Computed values

- Li4CaN2 [I41/amd]: PBEsol ρ 1.800 g/cm³, mean NN distance 2.017 Å, unit cell dimension a 3.738 Å, c-axis length 25.31 Å, average Ca-site bond length (6 nearest neighbors) 2.524 Å
- InGa2AlSb4 [R3m]: r2SCAN ρ 5.217 g/cm³, mean NN distance 2.680 Å, unit cell dimension a 4.419 Å, c-axis length 43.38 Å, average Sb-site bond length (4 nearest neighbors) 2.709 Å
- LaY3In4O12 [Pm]: r2SCAN ρ 6.639 g/cm³, mean NN distance 2.177 Å, unit cell dimension a 5.544 Å, b-axis lattice constant 8.148 Å, c-axis length 5.852 Å, β (conventional cell) 90.03 °
- HfWO5 [Amm2]: r2SCAN ρ 7.445 g/cm³, mean NN distance 1.904 Å, unit cell dimension a 3.836 Å, b-axis lattice constant 3.832 Å, c-axis length 13.42 Å, average Hf-site bond length (6 nearest neighbors) 2.102 Å
- Ga3AlN4 [R-3m]: PBEsol ρ 6.635 g/cm³, mean NN distance 2.083 Å, unit cell dimension a 2.956 Å, c-axis length 28.98 Å, average Ga-site bond length (6 nearest neighbors) 2.104 Å
- Zr2Zn [I4/mmm]: r2SCAN ρ 6.724 g/cm³, mean NN distance 2.920 Å, unit cell dimension a 3.291 Å, c-axis length 11.30 Å, average Zr-site bond length (12 nearest neighbors) 3.120 Å; vs expt.: a = 3.3, c = 11.26 Å (MoSi2 type)
- SnHfV2S8 [P2/m]: rVV10 ρ 4.397 g/cm³, mean NN distance 2.446 Å, unit cell dimension a 6.228 Å, b-axis lattice constant 3.508 Å, c-axis length 11.33 Å, β (conventional cell) 90.33 °
- ordered Sr0.75Ca0.25O [Pm-3m], +1% axial strain in the [001] direction: HSE06 ρ 4.604 g/cm³, mean NN distance 2.538 Å, shortest bond length from Ca to its first coordination sphere 2.538 Å, maximum distance from Ca to its first-shell neighbors 2.569 Å, mean ε_trans -0.226 %
- Mg4AlSn [P4/mmm]: r2SCAN ρ 2.697 g/cm³, mean NN distance 2.876 Å, unit cell dimension a 4.715 Å, c-axis length 6.728 Å, average Al-site bond length (8 nearest neighbors) 2.866 Å
- Fr2SbIBr4 [I4mm]: r2SCAN ρ 4.648 g/cm³, mean NN distance 3.071 Å, unit cell dimension a 8.434 Å, c-axis length 10.19 Å, average Sb-site bond length (5 nearest neighbors) 2.797 Å
- Zr6Si2Al [P-62m]: r2SCAN ρ 5.721 g/cm³, mean NN distance 2.818 Å, unit cell dimension a 7.448 Å, c-axis length 3.809 Å, average Si-site bond length (9 nearest neighbors) 2.894 Å
- B2 RhAl [Pm-3m]: PBEsol ρ 8.211 g/cm³, mean NN distance 2.574 Å, unit cell dimension a 2.973 Å, average Al-site bond length (8 nearest neighbors) 2.574 Å; vs expt.: density 8.1 g/cm³ (X-ray), a = 2.99 Å (CsCl type)
- InGaAlSb3 [Cm]: r2SCAN ρ 5.136 g/cm³, mean NN distance 2.689 Å, unit cell dimension a 14.74 Å, b-axis lattice constant 4.446 Å, c-axis length 6.292 Å, β (conventional cell) 115.2 °
- Cs2TlGaSe6 [Cm]: PBEsol ρ 5.222 g/cm³, mean NN distance 2.747 Å, unit cell dimension a 12.01 Å, b-axis lattice constant 7.557 Å, c-axis length 7.205 Å, β (conventional cell) 99.53 °
- CuAlGe [F-43m]: PBEsol ρ 5.466 g/cm³, mean NN distance 2.525 Å, unit cell dimension a 5.831 Å, average Cu-site bond length (4 nearest neighbors) 2.525 Å
- cubic BAs [F-43m], +2% biaxial strain parallel to (110): r2SCAN ρ 5.014 g/cm³, mean NN distance 2.085 Å, shortest bond length from As to its first coordination sphere 2.085 Å, maximum distance from As to its first-shell neighbors 2.109 Å, (110) out-of-plane strain -0.468 %; vs expt.: unstrained BAs (F-43m): density 5.22 g/cm³
- half-Heusler TiPdSn [F-43m]: r2SCAN ρ 7.697 g/cm³, mean NN distance 2.674 Å, unit cell dimension a 6.176 Å, average Ti-site bond length (4 nearest neighbors) 2.674 Å
- RuRh3Al4 [P4/mmm]: r2SCAN ρ 8.141 g/cm³, mean NN distance 2.558 Å, unit cell dimension a 2.980 Å, c-axis length 11.89 Å, average Rh-site bond length (14 nearest neighbors) 2.755 Å
- KYIn2I6 [R3]: HSE06 ρ 3.879 g/cm³, mean NN distance 3.169 Å, unit cell dimension a 8.624 Å, c-axis length 22.32 Å, ⟨d_NN⟩ for I 3.038 Å
- BiTeF [P3m1]: r2SCAN+D3(BJ) ρ 7.920 g/cm³, mean NN distance 2.687 Å, unit cell dimension a 4.202 Å, c-axis length 4.876 Å, average Te-site bond length (3 nearest neighbors) 3.003 Å
- W2RuN [P-6m2]: r2SCAN ρ 16.01 g/cm³, mean NN distance 2.316 Å, unit cell dimension a 2.813 Å, c-axis length 7.306 Å, average W-site bond length (3 nearest neighbors) 2.174 Å
- Y2SeSTe [Imm2]: HSE06 ρ 4.440 g/cm³, mean NN distance 2.818 Å, mean nearest-neighbour (NN) distance of selenium for a coordination number of 4 2.808 Å, mean nearest-neighbour (NN) distance of sulfur for a coordination number of 4 2.767 Å
- cubic HgF2: HSE06 ρ 9.154 g/cm³, mean NN distance 2.413 Å, unit cell dimension a 5.573 Å, mean nearest-neighbour (NN) distance of mercury for a coordination number of 8 2.413 Å; vs expt.: a = 5.54 Å (fluorite type)
- Mo6PtAl [Pm-3]: PBEsol ρ 10.96 g/cm³, mean NN distance 2.515 Å, unit cell dimension a 4.944 Å, average Al-site bond length (12 nearest neighbors) 2.755 Å